Calculated properties

compound; symmetry; case; experiment; functional; result
WGeSi; Cmmm; -; -; PBEsol; "a-axis lattice constant 4.610 Å; unit cell dimension b 8.006 Å; lattice parameter c 4.608 Å; crystallographic density Dx 11.11 g/cc; average nearest-neighbor distance ⟨dNN⟩ 2.631 Å; closest atom–atom distance 2.589 Å"
Ni (001); -; 8.7-Å-thick slab; bulk Ni (Fm-3m): band gap 0 eV (a metal, no gap); revPBE; calculated bandgap 0.0 eV
CuNi3; Pm-3m; -; -; PBE; "density of states within about 0.4 eV of the Fermi energy 1.331 states/eV per atom; DOS spin polarization near EF -50.48 %; maximum spin magnetic moment on a single atom 0.494 μ_B; intraband plasma frequency ωp (isotropic average) 5.763 eV; ρ0λ averaged over transport directions 6.511 10⁻¹⁶ Ω m²; mixing enthalpy (reference states: Ni and Cu, both in space group Fm-3m) 34.23 meV/atom"
HfNbTe6Zr; -; Br replacing Te (Br_Te) (next to 1 Hf and 2 Zr) in a sheet, substituted fraction x = 1/18; -; PET-OMat-S (machine-learned potential); substitution energy -0.9 eV
Sb2O2BrI; P4mm; sheet, 2 layers; -; GLLB-SC; me* 0.26 m_e
hexagonal Ag2Th (11-20); P6/mmm; 12.0-Å-thick slab; -; LDA; density of states within about 0.2 eV of the Fermi energy 1.019 states/eV per atom
rhombohedral AlBN2; R3m; -; -; PBEsol; "calculated largest energy gap near the Fermi level 2.978 eV; calculated energy separation between the highest filled and lowest empty states 2.978 eV"
zinc-blende CSn; -; -; -; PBE; volume per atom 16 Å³ per atom